1. ZrZnAg (I4mm): GGA-PBEsol lowest optical phonon at the zone centre (negative if imaginary) 127.4 cm⁻¹
2. CaMg2As2O8 (P-3), same cell size and shape as CaMg2P2O8: optPBE-vdW calculated band gap 3.79 eV